* PTe [Cmcm]: rev-vdW-DF2 (remark: doubtful) mean Fermi velocity 10.29 10⁵ m/s
* GaAl3P4 [Pmm2]: DFT-HSE06 calculated band gap 2.29 eV